Simulation summary

Calculations on the isolated neutral Li–Cd diatomic system (lowest electronic state found, positive when Cd carries the partial positive charge) with scalar-relativistic r2SCAN yield a μ at 1.4 Å separation of -2.45 D, a μ at 1.5 Å separation of -2.42 D, a μ at 1.6 Å separation of -2.41 D, a μ at 1.8 Å separation of -2.45 D, a μ at 2 Å separation of -0.12 D and a μ at 2.2 Å separation of -0.54 D. Calculations on gaseous SiH2(NEt2)2 (name: bis(diethylamino)silane (BDEAS)) with ωB97M-V without VV10//ωB97X-D3(BJ) yield a net dipole moment of 1.07 D. Calculations on gaseous SiH2(NMe2)2 (name: bis(dimethylamino)silane) with ωB97M-V without VV10//ωB97X-D3(BJ) yield a net dipole moment of 0.88 D. With ωB97M-V without VV10//ωB97X-D3(BJ), we obtain for gaseous H2Se (name: hydrogen selenide) a net dipole moment of 0.62 D.